First-principles data

At the r²SCAN level, B2 Mn1 Nb2 [P4/mbm, tetragonal] shows a volume of 11.5 Å³ per atom. At the r²SCAN level, C1 Ca1 F1 Sb1 [P2<sub>1</sub>/c, monoclinic] shows a mass density of 4.13 g/cc, an energy relative to the most stable decomposition products of 65 meV per atom, a cohesive energy (E<sub>coh</sub>) of 5.08 eV atom⁻¹ and a density of states at the Fermi level of 0.12 per eV per atom. At the r²SCAN level, Bi2 Cd1 In1 Rb1 [Cmme, orthorhombic] shows a mass density of 6.78 g/cc, an energy relative to the most stable decomposition products of -7 meV per atom, a cohesive energy (E<sub>coh</sub>) of 2.06 eV atom⁻¹ and a density of states at the Fermi level of 0.27 per eV per atom. At the r²SCAN level, BaAg3P [P3m1] shows a heat of formation of -0.50 eV atom⁻¹. At the r²SCAN level, As1 Ba2 F1 O4 [Pbcm, orthorhombic] shows a net spin moment of 0.00 μB/atom. At the r2SCAN+rVV10 level, F1 O4 Sr2 V1 [P2<sub>1</sub>/c, monoclinic] shows a calculated VBM–CBM gap of 4.41 eV. According to r²SCAN, Be14 Mn3 Zr2 [R-3m, rhombohedral] (spin-restricted) has a heat of formation of -0.04 eV atom⁻¹. According to r²SCAN, CuSc3O6 [C2/m] has a net spin moment of 0.00 μB/atom. According to HSE, Cr4 Gd1 Na1 S8 [Pmn2<sub>1</sub>, orthorhombic] has a calculated VBM–CBM gap of 1.17 eV. According to r2SCAN+rVV10, Se6 Ta1 V2 Zr1 [P3, trigonal] has a mass density of 6.77 g/cc, an energy relative to the most stable decomposition products of 42 meV per atom, a cohesive energy (E<sub>coh</sub>) of 5.20 eV atom⁻¹ and a density of states at the Fermi level of 0.25 per eV per atom. According to r²SCAN, (NH4)5KTa6Cl20 [Cm] has a shear elastic modulus of 6 GPa and an elastic modulus (E) of 15 GPa. According to r²SCAN, H9 Ni2 Sr3 [P-3m1, trigonal] has a shear elastic modulus of 42 GPa and an elastic modulus (E) of 101 GPa. At the r²SCAN level, Bi1 O4 V1 [C2, monoclinic] shows a calculated VBM–CBM gap of 0.57 eV. According to r2SCAN+rVV10, Rh1 Sb1 Si1 [P2<sub>1</sub>/c, monoclinic] has a mass density of 7.72 g/cc, an energy relative to the most stable decomposition products of 179 meV per atom, a cohesive energy (E<sub>coh</sub>) of 4.88 eV atom⁻¹ and a density of states at the Fermi level of 0.38 per eV per atom. At the HSE06+D3 level, O1 Se1 V1 [C2/m, monoclinic] shows a calculated VBM–CBM gap of 0.00 eV. At the r²SCAN level, B12 Be1 N2 [R-3m, rhombohedral] shows a shear elastic modulus of 216 GPa and an elastic modulus (E) of 503 GPa. At the r2SCAN+U level, Be1 Mn1 O2 [Pca2<sub>1</sub>, orthorhombic] shows a volume of 9.5 Å³ per atom. At the r²SCAN level, N2 O1 Ta2 [P2/m, monoclinic] shows a net spin moment of 0.00 μB/atom. At the r²SCAN level, Ga2 S5 Sr1 Zn1 [Cm, monoclinic] shows a heat of formation of -1.24 eV atom⁻¹. According to HSE, B2 S3 [I2<sub>1</sub>3, cubic] has a calculated minimum direct band gap of 2.60 eV. At the r²SCAN level, a (10-12)-oriented surface of Ge1 O6 Tc2 [P-31m, trigonal] (remark: may be polar) shows a surface energy of 1.38 J/m^2. According to r²SCAN, C1 Cd1 N2 [R-3m, rhombohedral] has a heat of formation of -0.02 eV atom⁻¹. According to r²SCAN, alpha-LiIO<sub>3</sub> has a mass density of 4.52 g/cc and a cohesive energy (E<sub>coh</sub>) of 3.27 eV atom⁻¹. Measurements on it find a density of 4.502 g/cm³ (305 K). According to r2SCAN+rVV10, As2 La1 Ti1 [P2<sub>1</sub>/m, monoclinic] (remark: the magnetic order is undecided) has a net spin moment of 0.21 μB/atom.